First-principles data

vdW-DF gives LaScAl<sub>2</sub>O<sub>6</sub> (Imm2) an average electron effective mass of 1.75 mₑ.
EV93 predicts that KGaBr<sub>6</sub> (P1) (remark: doubtful) has an average electron effective mass of 2.41 mₑ.
AK13 gives NaLiMgZrSe<sub>4</sub> (P2/m) (-1.5% uniaxial strain along [100]) (remark: doubtful) an average electron effective mass of 0.68 mₑ.
DFT (PBEsol) gives Sr3Ga2As4 (C2/c) (+1.6% biaxial strain in the (100) plane) an average electron effective mass of 0.31 mₑ.
r2SCAN meta-GGA gives B<sub>2</sub>PN (Amm2) an average electron effective mass of 0.41 mₑ.
GLLB-SC gives SrSnSe<sub>2</sub> (Cm) an average electron effective mass of 0.23 mₑ.
TASK predicts that C10H4Br2N4S4 (P21/c) (at 1 GPa) has an average electron effective mass of 1.88 mₑ.
DFT (PBEsol) gives ZrGeO<sub>4</sub> (zirconium orthogermanate) (P4/nbm) (+2% biaxial strain in the (001) plane, other dimensions held) an average electron effective mass of 1.11 mₑ.